formula & space group & case & functional & remark & result \\
\hline
(001)-oriented orthorhombic ScPdIn$_{2}$ surface & Cmcm & 3.6 Å thin film & r2SCAN+D3(BJ)-ATM & doubtful: it includes the strain energy of another functional's geometry & specific surface energy 1.50 J m-2 \\
tetragonal Sr$_{2}$TaO$_{4}$ & I4/mmm & neutral oxygen vacancy ($\mathrm{V_{O}}$) (next to 1 Ta), 35 atoms/cell & HSE06 & - & density of states within about 0.4 eV of the Fermi energy 0.211 states/eV per atom \\
rhombohedral Fe$_{3}$AlN$_{4}$ & R3m & neutral iron vacancy ($\mathrm{V_{Fe}}$) (site 1 of 3), 32 atoms/cell & PBEsol & - & average nearest-neighbor outward relaxation at the defect site 0.114 Å; displacement d$_{max}$ of the most displaced host atom 0.121 Å \\
rhombohedral CrMoF$_{6}$ & R-3 & neutral molybdenum vacancy ($\mathrm{V_{Mo}}$), 32 atoms/cell & HSE06 & - & calculated energy gap between occupied and unoccupied states 0.733 eV; cell spin magnetic moment 18 μB; maximum local spin moment 2.255 μB \\